DFT results

r²SCAN+rVV10 gives the (100) Pb2Te3 surface (C2/c, monoclinic) a γ_surf of 0.40 J m⁻².
DFT-r2SCAN predicts that the (11-22) surface of Mg2HfTa3N6 (P63/mcm) has a γ_surf of 2.42 J m⁻².